DFT results

Calculations on SrCuCrF6 [P212121] with r²SCAN+U yield a ΔE_f of -3.01 eV per atom.
Calculations on Cs5GeO3(NH)(NH2) [P1] with G₀W₀@r²SCAN yield a calculated E_g,dir − E_g (G0W0, no excitonic effects) of 0.13 eV.
With r2SCAN, we obtain for Gd2Mg2O5 [P-3m1] a ΔE_f of -3.32 eV per atom.
Calculations on LiYMn3O8 [Cm] with r²SCAN+U yield a K_0 of 119 GPa.
Calculations on NdBi2 [Cmce] with r²SCAN+rVV10 yield an atomic volume of 31.6 Å³/atom.
With r2SCAN, we obtain for O3-NaCoO2 a magnetic moment per atom of 0.00 μB per atom.
With r2SCAN, we obtain for TaZn3 [Fm-3m] (no spin) a ρ_calc of 10.47 g/cc, a cohesive energy per atom of 2.80 eV per atom and a N(E_F) of 0.799 per eV per atom.
Calculations on HfP2 [P21/m] with r²SCAN+rVV10 yield a magnetic moment per atom of 0.00 μB per atom.